Computed values

HfSiO4 glass, one H2O molecule, saddle point at a single cell's diffusion bottleneck, whose center is 1.37 Å from the closest atom of the guest-free glass, closest contact d(H–O) = 1.70 Å by r2SCAN+rVV10 (remark: a learned potential made the glass; bonds of the glass change; for the intact gas, which may also react with the glass; the barrier is only a lower bound for its path) => net charge of the molecule from Bader analysis 0.01 e, maximum intramolecular bond distance 0.990 Å, maximum host-atom displacement 1.29 Å, E_strain (glass) 1.80 eV
the aqueous cleavage of the Si-N bond of SiF2-NH in the ring SiF2NH(SiH2NH)2 (a cluster model of silicon nitride) by water, 3 further explicit waters, in pure water, associative path by LC-ωPBE-D3(BJ)/SMD//B3LYP-D4 (remark: this method missed its lab check; ωB97M-V's Si-N barriers are far below those from measured etch rates) => ΔG‡(25 °C, largest rise from reactants or any earlier minimum) 54.5 kJ mol⁻¹, log10 of the Eyring rate constant per bond (s⁻¹) in pure water at 25 °C 3.2
α-cristobalite SiO2(101) with 4.9 single silanols per nm², reaction O-SiH3* + H2O2 → O-SiH2(OH)* + H2O (oxidant's insertion; following O-H* + SiH3(NiPr2) → O-SiH3* + HNiPr2; the grafted Si is bonded to one O of the surface), 1.63 nm² cell by transition-state theory on rev-vdW-DF2//r2SCAN+rVV10 (remark: not checked against measurements) => log10 of the rate coefficient in s⁻¹ for the barrier crossing out of an intermediate at 300 °C -0.8, log10 of the rate coefficient in s⁻¹ for the barrier crossing out of an intermediate at 400 °C 1.0
the gas-phase reaction BCl2(OtBu) → BCl2 + OtBu by a collision-limit estimate on CCSD(T)//PBE0-D3(BJ) (remark: not checked against measurements) => log₁₀ of the upper-bound high-pressure-limit rate coefficient in s⁻¹ at 200 °C -42.9, log₁₀ of the upper-bound high-pressure-limit rate coefficient in s⁻¹ at 300 °C -31.9, log₁₀ of the upper-bound high-pressure-limit rate coefficient in s⁻¹ at 400 °C -24.3
gas-phase reaction NiCl2(PMe3)2 → NiCl(PMe3)2 + Cl by a collision-limit estimate on CCSD(T)//PBE0-D3(BJ) (remark: not checked against measurements; a ground state's spin is unsure) => log₁₀ of the upper-bound high-pressure-limit rate coefficient in s⁻¹ at 200 °C -19.0, log₁₀ of the upper-bound high-pressure-limit rate coefficient in s⁻¹ at 300 °C -12.6, log₁₀ of the upper-bound high-pressure-limit rate coefficient in s⁻¹ at 400 °C -8.1
perovskite SrTiO3 with 2 La for Sr and 2 Ga for Ti in 8 formula units, one quasi-random cell, stress-free, space group Cm by PBEsol (remark: not checked against measurements) => lowest Γ-point optical phonon frequency (40-atom cell, no LO-TO splitting) 27 cm⁻¹, highest Γ-point optical phonon frequency (40-atom cell, without LO-TO splitting) 797 cm⁻¹
w-aluminum nitride, Ge on the Al site (Ge_Al), charge 0, spin 1/2, about Cs symmetry, nucleus: Al with 4 N at 1.86 to 1.89 Å, 3.2 Å from the atom with the most spin by r2SCAN on HSE06 geometries (remark: this charge is never the stable one; the isotropic part lacks core polarization) => ²⁷Al isotropic hyperfine coupling constant 20.8 MHz, axial hyperfine coupling constant b of ²⁷Al with A∥ = a + 2b 1.99 MHz
substitutional La on the Hf site in the TiN(111)/orthorhombic Hf0.5Zr0.5O2/TiN(111) stack with 5.6 extra O atoms per nm², at interface 1, 2.8 Å from the electrode's outer plane, bonded to 7 O, 6.3×10¹³ per cm² by r²SCAN (remark: one site in one model; the oxide holds a little charge at the Fermi level; only its sign was checked against measurements) => Δφbn (positive if EWF rises) 0.10 eV
clean (110) facet of rutile-structured SnO2, ligand transfer O* + SO2Cl2 → O-SO2Cl* + Cl*, which hands Cl to a top Sn atom (originally bonded to 5 O), cell area 1.29 nm² by r2SCAN+rVV10 (remark: sensitive to the slab's thickness) => transition-state Bader charge of the reacting Sn atom 2.53 e, transition-state Bader charge of the reacting O atom -1.17 e, transition-state Bader charge of the reacting S atom 2.91 e, transition-state Bader charge of the reacting Cl atom -0.37 e
InGaZnO4 in the amorphous phase, Zn atom (bonded to 5 O; 3.88 Å from the defect) at interstitial H (charge -1; as H on metal; nearest metals Ga at 1.6 Å, In at 2.5 Å, In at 2.8 Å, In at 3.1 Å and Ga at 3.2 Å) by LAK on r2SCAN geometries (remark: such values missed their lab check; a learned potential made the glass; usually not the lowest form at this charge) => C_Q(⁶⁷Zn) 16.0 MHz
non-crystalline SiCN hydrogenated to 21 at.% H (cell formula Si46N32C26H28), reaction Si-C + H2O → Si-OH + H-C of one molecule with one Si-C bond, one site picked for a low-lying product, d(Si–C) = 1.91 Å, attacked Si bound to 2 N + 2 C, leaving C to 1 H + 3 Si, ∠Si–C–X = 84°, 114°, 122° by transition-state theory on r2SCAN+rVV10 (remark: not checked against measurements; the glass is a bond-switching model; this glass's gap and easiest reactions may be those of defects; may be several orders of magnitude too high; no tunnelling or back reaction) => log10(k/s⁻¹) at 25 °C, with the molecule already next to the bond -13.8, reaction rate per bond at 25 °C in equilibrium with a gas reservoir at 1 bar (log10 of the value in s⁻¹) -13.8
gas-phase reaction CH2CHNCH2 → CH2CH + CH2N by a collision-limit estimate on PBE0-D3(BJ) with Lindemann falloff (remark: not checked against measurements) => log10 of an upper bound on the rate constant in s⁻¹ at 300 °C, in 100 Pa of N2 -14.5
180-degree domain wall lying in (010) in ferroelectric Pca21 Zr0.750Ti0.250O2, tetragonal distortion pattern reversed across the wall, polar layers aligned, Pbca-like at the wall, single random configuration of 168 sites by PBEsol on r2SCAN+rVV10 geometries (remark: not checked against measurements) => DW energy 23 mJ/m², mean barrier for the wall to move one step, held flat (with oxygen crossing the cation plane) 197 mJ/m²
a 3-atom Ru cluster on W(110), lowest form found, unreacted with the surface by RPBE (remark: the same calculation in r2SCAN+rVV10 missed its lab check) => island binding energy per atom with respect to well-separated adatoms (> 0 if bound) -0.01 eV, energy cost of splitting off one atom as an isolated adatom 0.13 eV, energy per atom relative to the bulk metal -0.14 eV, per-atom atomisation energy of the adsorbed cluster into gas-phase atoms, leaving the clean slab 6.12 eV
Nb,N-codoped polar orthorhombic ZrO2 (Pca2₁) with Nb on 3.12% of cation sites and N on 1.56% of anion sites, zero stress, one Zr31NbO63N SQS supercell, coherent switching, oxygen moving across the cation planes, Pbcm pathway by r²SCAN (remark: not checked against measurements) => ferroelectric switching barrier 140.0 meV per formula unit, energy of the polarization-reversed state with respect to the starting state, for a fixed dopant arrangement 5.2 meV per formula unit, ferroelectric polarization Ps along c, half of the total reversal 2P_s 67.6 μC/cm2
lead-doped germanium (Fd-3m) with a substitutional dopant concentration of 6.8×10²⁰ cm⁻³ (1.56 at.%), periodic arrangement of neutral dopant atoms, undoped bulk r2SCAN cell dimensions, without spin-orbit coupling, E_CBM evaluated at L by TASK on r2SCAN geometries (remark: not checked against measurements) => number of free carriers per dopant atom in the host bands 0.00